DFT results

Q: What does PBE0-D3(BJ) give for the gas-phase reaction VCl → V + Cl?
A: The r(V-Cl), leaving ligand, reactant geometry is 2.205 Å, the total Wiberg-Mayer bond index to the leaving ligand is 0.83, the relaxed force constant of the cleaved bond, before cleavage is 194 N/m, the q_Bader(LG), reactant (LG = leaving group) is -0.69 e and the electronic dissociation energy to frozen fragments is 461 kJ mol⁻¹.